First-principles data

Task: estimate the r2SCAN result for rhombohedral LiNbO₃ (R3c, #161).
Answer: elastic constant C44 59.28 GPa, ν (Hill average) 0.258, polycrystalline longitudinal sound velocity 6.666 km/s, v_t (polycrystal) 3.807 km/s and Θ_D (elastic) 573.6 K
Experimentally, it has a C44 of 60 GPa (single crystal, constant field), a Poisson's ratio of 0.25, a longitudinal speed of sound of 6.57 km/s (acoustic velocity for backward Brillouin scattering), a transverse speed of sound of 3.57 km/s and a Debye temperature of 571 K (single crystal, from elastic constants, niobium-rich crystal, from measured elastic constants).